DFT results

Formula & Symmetry & Theory & Mean electron mass [m_e] \\
\hline
trigonal RaInO6I & P312, no. 149 & r²SCAN+D4 & 0.46 \\
rhombohedral LiGeP & R3m, no. 160 & TASK & 0.31 \\